Simulation summary

compound; system; method; remark; result
gas-phase reaction GeMe3(vinyl) → GeHMe3 + C2H2; -; ωB97M-V//PBE0-D3(BJ); not checked against measurements; "enthalpy of activation at 298 K (one step) 354.4 kJ/mol; ΔG‡ (298 K, 1 bar), one step 354 kJ/mol; ΔG‡ (500 K, 1 bar), one step 353 kJ/mol; ΔG‡ (700 K, 1 bar), one step 353 kJ/mol"
gas-phase reaction MoOCl4 + C6H5OH → MoO(OC6H5)Cl3 + HCl; "second reactant: a molecular model of a phenolic hydroxyl; surface modeled: an oxidised carbon mask, or a resist"; ωB97M-V//ωB97X-D3(BJ); not checked against measurements; activation enthalpy at 298 K relative to the separated reactants on the singlet surface 11.8 kJ/mol
gas-phase reaction SbH2(SMe) → SbH + MeSH; -; ωB97M(2)//PBE0-D3(BJ); "not checked against measurements; the products need a change of spin"; enthalpy of activation at 298 K (one step) 157.4 kJ/mol
gas-phase reaction Sn(OiPr)4 → Sn(OH)(OiPr)3 + propene; -; ωB97M(2)//PBE0-D3(BJ); not checked against measurements; enthalpy of activation at 298 K (one step) 244.5 kJ/mol